Simulation summary

Compound; Space group; Case; Theory; Formation energy [eV per atom]
MoCoB; I4/mcm; statistically disordered mixed crystal; r²SCAN; -0.1